Simulation summary

Calculations on substitutional germanium on an tantalum site in a-Cu50Ta50 (mean over sites) with RPBE on r2SCAN geometries (remark: not checked against measurements; a learned potential made the glass; only 1 site gave a value; sites were chosen for an easy hop of the host's atom) yield an attractive interaction energy with a neighbouring Ta vacancy (negative if repulsive) of -0.15 eV and a vacancy exchange barrier with a neighboring Ta vacancy of 0.27 eV.

With DFT (r2SCAN), we obtain for substitutional rhenium on an tantalum site in a-Ta50C25N25 (mean over sites) (remark: not checked against measurements; a learned potential made the glass; sites were chosen for an easy hop of the host's atom) an attractive interaction energy with a neighbouring Ta vacancy (negative if repulsive) of -0.31 eV, a vacancy exchange barrier with a neighboring Ta vacancy of 1.38 eV and an excess activation energy of vacancy-mediated hopping over Ta's own (hop barrier difference less vacancy binding) of 0.35 eV.

Calculations on substitutional hafnium on an tantalum site in a-Ta75Si25 (mean over sites) with DFT (r2SCAN) (remark: not checked against measurements; a learned potential made the glass; only 2 sites gave a value; sites were chosen for an easy hop of the host's atom) yield an attractive interaction energy with a neighbouring Ta vacancy (negative if repulsive) of 0.28 eV, a vacancy exchange barrier with a neighboring Ta vacancy of 0.41 eV and an excess activation energy of vacancy-mediated hopping over Ta's own (hop barrier difference less vacancy binding) of -0.59 eV.

With PBEsol on r2SCAN geometries, we obtain for substitutional antimony on an tantalum site in a-Ru37Ta37N26 (mean over sites) (remark: not checked against measurements; a learned potential made the glass; some hops differ from the host atom's; only 2 sites gave a value; sites were chosen for an easy hop of the host's atom) an attractive interaction energy with a neighbouring Ta vacancy (negative if repulsive) of 0.42 eV.